Simulation summary

At the PBEsol level, orthorhombic NbTi5 (Amm2) shows a softest optical mode frequency at q = 0 (negative if unstable) of 79.33 cm⁻¹. At the PET-MAD-S 1.6 (machine-learned potential) level, triclinic Mo2Na8N4SO3 (P1) shows a shear modulus (VRH average) of 18.94 GPa, an isotropic Young's modulus in the Voigt–Reuss–Hill (VRH) scheme of 49.23 GPa, an ω_max(Γ) of the simulation cell of 915.4 cm⁻¹, a Poisson's ratio νH in the Hill approximation of 0.299, an aggregate compressional wave velocity VP of 4.758 km s⁻¹ and a polycrystalline transverse sound velocity of 2.546 km s⁻¹. According to SOGGA11, neutral V_Ta in tetragonal AlPd6Ta (P4/mmm) (relative to the pure elements, supercell of 32 atoms) has an E_f of 2.95 eV. At the r2SCAN level, neutral V_Y in orthorhombic ScY2N3 (Cmc21) (36-atom supercell) shows a theoretical width of the largest electronic gap close to EF of 1.653 eV and a theoretical gap between the highest occupied and lowest unoccupied levels of 0.000 eV. At the PBEsol level, Sr_La in monoclinic LaSbO4 (lanthanum orthoantimonate) (C2/c) (on 1 of 8 sublattice sites) shows a substitution energy of 3.81 eV. According to LDA, a neutral Hg vacancy (site 1 of 2) in CdHg2Zn3S6 (P3m1) (48-atom cell, from the pure elements) (remark: doubtful: it includes the strain energy of another functional's geometry) has an E_f of 2.40 eV. At the MS-PBEl level, Os_Fe in cubic AlFeCrHf (F-43m) (on 1 of 8 sublattice sites) (remark: doubtful: it includes the strain energy of another functional's geometry) shows a substitution energy of -0.58 eV. According to PBEsol, tetragonal PtMg2SrSi (I4mm) has an average DOS within approximately ±0.2 eV of the Fermi level of 0.428 states/eV per atom, a shear modulus (VRH average) of 30.24 GPa, an isotropic Young's modulus in the Voigt–Reuss–Hill (VRH) scheme of 78.31 GPa, a C11 of 103.0 GPa, a C12 of 28.33 GPa and a C13 of 51.63 GPa.